With DFT-HSE06, we obtain for Sc4O2SbTe (space group P-6m2) a calculated Eg of 0.00 eV.
Calculations on HgAs2 (space group Fmmm, No. 69) with DFT-HSE06 yield a calculated Eg of 0.00 eV.